transition-state theory on optB88-vdW//r2SCAN+rVV10 run on amorphous SiO2 with 4.1 OH per nm², reaction O-H* + Hf(MeCp)2Me(OMe) → O-Hf(MeCp)2(OMe)* + CH4 (Hf(MeCp)2Me(OMe) = methoxo(methyl)bis(methylcyclopentadienyl)hafnium) at a full inhibitor layer of trimethoxy(propyl)silane (bound by Si(nPr)(OMe)3 + H* → SiC5H13O2* + CH4O; 2.8 per nm²), 1.45 nm² cell, gas at 10 Pa (remark: not checked against measurements; a structure isn't fully relaxed; from a constrained structure, not a true saddle; one patch of a glass that a learned potential made; the slab has a lower form; with estimated vibrations) finished: log k (base 10, k in s⁻¹) for the surface reaction from the adsorbed state at 250 °C = -29.1